DFT results

According to DFT (r2SCAN), CaY3Co (C2/m) has a Ca-3d N(E_F) per eV per Ca atom of 0.48, an Y-4d N(E_F) per eV per Y atom of 0.67 and a Co-3d N(E_F) per eV per Co atom of 0.22.
According to DFT (r2SCAN), the sodium yttrium plutonium sulfide Na3YPu2S6 (C2/m, No. 12) has a site-projected magnetic moment of Pu of 4.73 μ_B.
At the DFT (r2SCAN) level, Ga6Al intermetallic (P4/mmm, No. 123) shows a Ga-4s N(E_F) per eV per Ga atom of 0.11, a Ga-4p N(E_F) per eV per Ga atom of 0.24 and an Al-3p N(E_F) per eV per Al atom of 0.18.
At the r2SCAN+rVV10 level, the thallium actinium uranium telluride Tl3Ac2UTe6 (C2/m, No. 12) shows an electron effective mass in a direction tilted 2 degrees from the a axis of 0.45 m_e, an electron effective mass along the b axis of 0.73 m_e and a m_e* (2° from c*) of 1.4 m_e.
At the r2SCAN shifted to the HSE06 gap level, CsBi(SO4)2 (R-3, No. 148) shows a direct absorption onset at α = 1 μm⁻¹ of 6.03 eV, a calculated excess of the optical onset over the energy gap of 0.05 eV, a direct absorption onset at α = 10 μm⁻¹ of 6.10 eV, an optical absorption coefficient for vertical transitions at a wavelength of 589 nm of 0.00 per μm and a photovoltaic efficiency limit of a 0.5 μm film from direct optical transitions of 0.0 %.
According to DFT (r2SCAN), BaV6S8 (R-3) has a free-carrier plasma frequency of 1.54 eV, a Fermi velocity v_F (rms) of 1.78 ×10⁵ m/s, an electrical resistivity times electron MFP of 37.7 ×10⁻¹⁶ Ω m², a lowest Drude plasma frequency of 1.44 eV, a maximum plasma frequency of 1.60 eV and a ρλ along the most favorable axis of 36.5 ×10⁻¹⁶ Ω m².
According to r2SCAN+rVV10 shifted to the HSE06 gap, Sr3Al2Bi4 intermetallic (C2/c, No. 15) has a RI (long-wavelength limit) of 3.50, an ion-clamped dielectric constant of 12.2, a refractive index at a wavelength of 589 nm of 4.54, an optical birefringence (λ → ∞) of 0.198, an optical anisotropy Δn (589 nm) of 0.782 and a direct absorption onset at α = 1 μm⁻¹ of 1.14 eV.
At the DFT (r2SCAN) level, the chromium thorium nitride CrTh3N6 (Cmc21, No. 36) shows an average atomic basin volume of chromium from Bader analysis of 8.0 Å³, an average atomic basin volume of thorium from Bader analysis of 18.8 Å³ and an average atomic basin volume of nitrogen from Bader analysis of 15.1 Å³.
At the DFT (r2SCAN) level, the lithium neodymium osmium oxide LiNd2OsO6 (P21/c, No. 14) shows an average Li Bader charge of 0.91 e, an average Nd Bader charge of 2.22 e, an average Os Bader charge of 2.25 e and an average O Bader charge of -1.27 e.
According to r2SCAN+rVV10, C3H9ClN4O7 (P-1, No. 2) has an electron occupation of the 2p subshell per carbon atom of 2.5, an occupied C 2p band centre relative to the VBM of -4.87 eV, an electron occupation of the 1s subshell per hydrogen atom of 0.5, an occupied H 1s band centre relative to the VBM of -5.52 eV, an electron occupation of the 2p subshell per oxygen atom of 4.4 and an occupied O 2p band centre relative to the VBM of -3.48 eV.
According to DFT (r2SCAN), the strontium platinum copper germanide Sr2Pt4CuGe3 (P-4m2, No. 115) has an average atomic basin volume of strontium from Bader analysis of 17.4 Å³, an average atomic basin volume of platinum from Bader analysis of 24.0 Å³, an average atomic basin volume of copper from Bader analysis of 13.8 Å³ and an average atomic basin volume of germanium from Bader analysis of 16.2 Å³.
According to DFT (r2SCAN), the calcium hafnium niobium nitride Ca4HfNb3N8 (R-3m, No. 166) has a L* of 56, an a* of -11, a b* value of -10 and a metric chroma C*_ab of 15.
At the r2SCAN shifted to the HSE06 gap level, PbCl2-type ThS2 shows a n_a(589 nm) of 3.05, a refractive index for 589 nm light polarised parallel to the b-axis of 3.10 and a refractive index at 589 nm for light polarized along c of 3.07.
According to DFT (r2SCAN), YScNiRu intermetallic (F-43m, No. 216) has an Y-4d N(E_F) per eV per Y atom of 0.26, a Sc-3d N(E_F) per eV per Sc atom of 0.23, a Ni-3d N(E_F) per eV per Ni atom of 0.34 and a Ru-4d N(E_F) per eV per Ru atom of 0.25.
According to r2SCAN+rVV10, La2YScBi4 intermetallic (P2/m, No. 10) has an yttrium electric field gradient (V_zz) of -0.28 ×10²¹ V/m², a η_Q(Y) of 0.47, a scandium electric field gradient (V_zz) of 0.09 ×10²¹ V/m², a η_Q(Sc) of 0.99, a Sc quadrupolar coupling constant C_Q (absolute value) of 0.480 MHz and a frequency of the uppermost Sc NQR line of 0.092 MHz.
At the DFT (r2SCAN) level, the praseodymium zirconium nickel arsenide Pr5Zr3Ni16As12 (P-62m, No. 189) shows a minimum Ni–As interatomic distance of 2.31 Å, a minimum Zr–As interatomic distance of 2.66 Å and a minimum Pr–As interatomic distance of 3.02 Å.
At the DFT (r2SCAN) level, CaCuGa4 (Cmcm) shows an average atomic basin volume of calcium from Bader analysis of 13.4 Å³, an average atomic basin volume of copper from Bader analysis of 15.5 Å³ and an average atomic basin volume of gallium from Bader analysis of 19.4 Å³.
At the DFT (r2SCAN) level, the sodium bismuth magnesium oxide Na3BiMg2O6 (C2/m, No. 12) shows a mean atomic volume of 11 Å³/atom.
At the r2SCAN+U+rVV10 level, VCl3·6H2O (P21/c, No. 14) shows an average atomic basin volume of vanadium from Bader analysis of 8.4 Å³, an average atomic basin volume of oxygen from Bader analysis of 16.8 Å³, an average atomic basin volume of hydrogen from Bader analysis of 1.8 Å³ and an average atomic basin volume of chlorine from Bader analysis of 32.9 Å³.
According to DFT (r2SCAN), Sc3Pd3Zn2 intermetallic (P63/mcm, No. 193) has a bandwidth of hyperbolic dispersion of 0.00 eV and an average interband dielectric loss factor ε″ over the 800–2500 nm band of 50.
According to DFT (r2SCAN), MoRh2Zn2 intermetallic (Cmmm, No. 65) has an average Mo Bader charge of 0.78 e, an average Rh Bader charge of -0.61 e and an average Zn Bader charge of 0.22 e.
At the DFT (r2SCAN) level, ruthenium-99 Mössbauer spectra of Y2Ru2Ga intermetallic (Immm, No. 71) shows a Ru Mössbauer shift δ (w.r.t. Ru metal) of 0.07 mm/s, an eQV_zz(Ru) of -0.63 mm/s, a ruthenium electric field gradient (V_zz) of -8.08 ×10²¹ V/m² and a η_Q(Ru) of 0.21.
According to DFT (r2SCAN), Ca4CuAuN2 (Amm2) has a C44 of 32.6 GPa, a C55 of 31.6 GPa and a C66 of 32.1 GPa.
At the r2SCAN+rVV10 level, Cs3Rb3Te2Se4 (P-62m, No. 189) shows an electron occupation of the 5p subshell per cesium atom of 6.0, an occupied Cs 5p band centre relative to the VBM of -8.50 eV, an electron occupation of the 4p subshell per rubidium atom of 6.0, an occupied Rb 4p band centre relative to the VBM of -10.94 eV, an electron occupation of the 5s subshell per tellurium atom of 1.8 and an occupied Te 5s band centre relative to the VBM of -10.05 eV.
At the DFT (r2SCAN) level, Cu2ZrTeSeS (C2/m, No. 12) shows an occupied Te 5p band centre relative to the VBM of -3.66 eV, an electron occupation of the 4p subshell per selenium atom of 4.6, an occupied Se 4p band centre relative to the VBM of -3.55 eV, an electron occupation of the 3p subshell per sulfur atom of 4.7 and an occupied S 3p band centre relative to the VBM of -4.36 eV.
According to DFT (r2SCAN), LaCo4Ga intermetallic (P6/mmm, No. 191) has an average atomic basin volume of lanthanum from Bader analysis of 20.1 Å³, an average atomic basin volume of cobalt from Bader analysis of 13.8 Å³ and an average atomic basin volume of gallium from Bader analysis of 16.3 Å³.
At the r2SCAN+U level, the potassium copper chromium fluoride KCuCrF6 (P21/c, No. 14) shows a C11 of 120 GPa, a C12 of 28.5 GPa, a C13 of 22.7 GPa, a C22 of 77.9 GPa, a C23 of 26.2 GPa and a C33 of 91.9 GPa.
At the r2SCAN+rVV10 level, tetragonal InTe shows a DOS at the Fermi level of 0.024 per eV per atom.
At the DFT (r2SCAN) level, Mg7Sn2Bi2 intermetallic (Cmmm, No. 65) shows a minimum Mg–Sn interatomic distance of 2.71 Å and a minimum Mg–Bi interatomic distance of 3.01 Å.
At the DFT (r2SCAN) level, the potassium strontium bismuth oxide K3Sr2BiO6 (C2/m, No. 12) shows a mean atomic volume of 17 Å³/atom.
According to DFT (r2SCAN), Rb2GaB5O10·4H2O (C2221) has an electron occupation of the 4p subshell per rubidium atom of 6.0, an occupied Rb 4p band centre relative to the VBM of -7.72 eV, an electron occupation of the 4s subshell per gallium atom of 0.5, an occupied Ga 4s band centre relative to the VBM of -6.11 eV, an electron occupation of the 4p subshell per gallium atom of 0.8 and an occupied Ga 4p band centre relative to the VBM of -3.59 eV.
At the DFT (r2SCAN) level, FeAl3 intermetallic (Cmcm, No. 63) shows a C_abs/V of a small sphere in water (400–700 nm) of 8.6 μm²/μm³ and a C_abs/V of a small sphere in water (700–1350 nm) of 5.6 μm²/μm³.